crystal	symmetry	system	method	remark	highest phonon wavenumber at q = 0 (without LO–TO splitting) [cm-1]
Cs2 Se4 Ta1 Tl1	I-42m	-	MACE-MPA-0 (machine-learned potential)	without LO-TO splitting	254
F4 O2 Rb2 Te1	I4/m	-2.4% uniaxial strain along [001]	r²SCAN	without LO-TO splitting	837
ordered SiS0.5Se1.5	C2	-	DFT-LDA	without LO-TO splitting	507
TaMoS3Te	P3m1	-	r2SCAN+D3(BJ)	without LO-TO splitting	405
Al2 Ba1 Zn2	P4/mmm	-	HSE	without LO-TO splitting	246
ordered Ga0.75Al0.25As0.75Sb0.25	R3m	-	r²SCAN	without LO-TO splitting	341
Al6 Cu1 Pt1	P4/mmm	-	EAM (force field)	without LO-TO splitting	308
cubic dicalcium stannide	Fm-3m	-	HSE	without LO-TO splitting	176
Cu2ZnCl4	P-42m	-	GGA-PBEsol	without LO-TO splitting	283
Br4 Cu2 Zn1	P-42m	-	HSE	without LO-TO splitting	202
ordered Si0.75Ge0.25TeI	P1	-0.75% biaxial strain in the (010) plane	r2SCAN+D3(BJ)	without LO-TO splitting	485
HfTi2Mg	P4/mmm	-	PET-MAD-S 1.6 (machine-learned potential)	without LO-TO splitting	281
Au1 Hf1 Sc2	P4/mmm	-	r²SCAN	without LO-TO splitting	212
Cu1 Ga1 Ge2 O6	R3	-	SevenNet-l3i5 (machine-learned potential)	without LO-TO splitting	607
Al1 As3 B1 Ga1	P3m1	at 10 GPa	GGA-PBEsol	without LO-TO splitting	674
rock-salt barium telluride	-	+1.5% biaxial strain in the (001) plane	GGA-PBEsol	without LO-TO splitting	101
Ta4Mo	R-3m	+1.5% uniaxial strain along [11-20]	r²SCAN	without LO-TO splitting	210
Ni3 Sn4	C2/m	at 20 GPa	PET-OMat-S (machine-learned potential)	without LO-TO splitting	309
Au7 Fe1	Fm-3m	-	GGA-PBEsol	not the ground state; without LO-TO splitting	163
In3 Nb1 V2	C2/m	-	HSE	without LO-TO splitting	249
PbSnZn2Te4	C2/m	-	r²SCAN	without LO-TO splitting	128
ordered BaMg0.5Cd0.5ZnSe3	C2/m	+0.8% biaxial strain in the (010) plane	r²SCAN	without LO-TO splitting	239
Ti4Fe	I4/m	+0.8% biaxial strain in the (001) plane	MACE-MPA-0 (machine-learned potential)	without LO-TO splitting	224
Zr2TiAu	P4/mmm	-	AM05	without LO-TO splitting	246
Ag1 Ge2 H6 Na1	Pm	-	r²SCAN	without LO-TO splitting	1944
Ge1 Mn1 Sr1	P4/nmm	-	GGA-PBEsol	doubtful: the run may have ended in a false, metastable or unconverged electronic or spin state; without LO-TO splitting	280
Mg2 O6 Sb1 Y1	R3	-	r2SCAN+D3(BJ)	without LO-TO splitting	705
In3 V2	C2/m	-	GGA-PBEsol	without LO-TO splitting	312
W3Se2Te4	P-6m2	-	rVV10	without LO-TO splitting	272
C2 N2 Ni1 S1 Se1	Cm	-1.5% uniaxial strain along [010]	rVV10	without LO-TO splitting	2107
Ag1 N1 Sr6	C2/m	-	GGA-PBEsol	without LO-TO splitting	259
Au2 Zn1	I4/mmm	-	GGA-PBEsol	without LO-TO splitting	178